Relaxed structures from a DFT study of a free-standing 1.25 nm diameter [2-1-10] nanowire of Re (P63/mmc); 23 atoms per repeat

They can include metastable forms, forms that only their symmetry keeps from distorting, and reference structures, such as a clean host or a free molecule. Many lattices were held, and may come from another functional.

A wire (23 Re atoms), relaxed in PBEsol:
23
Lattice="2.7583 0 0 0 23 0 0 -11.5 19.9186" pbc="T F F"
Re 1.379 4.163 5.614
Re 0 6.507 5.639
Re 0 1.844 5.728
Re 1.379 8.881 5.73
Re 0 3.346 7.711
Re 1.379 5.728 7.725
Re 1.379 1.093 7.773
Re 0 8.048 7.769
Re 1.379 10.364 7.824
Re 0 1.73 9.959
Re 1.379 4.101 9.959
Re 0 6.451 9.959
Re 1.379 8.884 9.959
Re 0 11.135 9.959
Re 1.379 1.093 12.146
Re 0 8.048 12.149
Re 1.379 10.364 12.095
Re 0 3.346 12.208
Re 1.379 5.728 12.193
Re 0 1.844 14.19
Re 1.379 8.881 14.189
Re 1.379 4.163 14.304
Re 0 6.507 14.28

A wire (23 Re atoms), relaxed in r2SCAN:
23
Lattice="2.7583 0 0 0 23 0 0 -11.5 19.9186" pbc="T F F"
Re 1.379 4.152 5.598
Re 0 6.513 5.623
Re 0 1.819 5.708
Re 1.379 8.912 5.718
Re 0 3.334 7.69
Re 1.379 5.727 7.71
Re 1.379 1.077 7.764
Re 0 8.055 7.757
Re 1.379 10.379 7.812
Re 0 1.71 9.959
Re 1.379 4.088 9.959
Re 0 6.454 9.959
Re 1.379 8.904 9.959
Re 0 11.157 9.959
Re 1.379 10.379 12.107
Re 1.379 1.077 12.154
Re 0 3.334 12.229
Re 1.379 5.727 12.209
Re 0 8.055 12.162
Re 0 1.819 14.21
Re 1.379 8.912 14.201
Re 1.379 4.152 14.321
Re 0 6.513 14.296
